1. Mg4Pd15Te in P4/mmm: r²SCAN Te-site V<sub>zz</sub> 8.54 ×10²¹ V/m², Te quadrupolar asymmetry parameter η<sub>Q</sub> 0.00
2. RhYSbO in P4/nmm, #129: r²SCAN formation energy -2.0 eV/atom
3. Mg<sub>6</sub>ScLa<sub>2</sub> in P6/mmm, #191: r²SCAN (remark: metallic, and in good metals electrons carry most of the heat) B/G 1.56, longitudinal wave speed c<sub>L</sub> 4.68 km s⁻¹, shear wave velocity 2.75 km s⁻¹, Debye sound velocity v<sub>D</sub> 3.05 km s⁻¹, T<sub>Debye</sub> 304 K, κ<sub>min</sub> 0.63 W m-1 K-1
4. La<sub>2</sub>B<sub>5</sub> in C2/c, #15: r²SCAN (remark: metallic, and in good metals electrons carry most of the heat) B/G 1.78, longitudinal wave speed c<sub>L</sub> 5.77 km s⁻¹, shear wave velocity 3.27 km s⁻¹, Debye sound velocity v<sub>D</sub> 3.63 km s⁻¹, T<sub>Debye</sub> 445 K, κ<sub>min</sub> 1.2 W m-1 K-1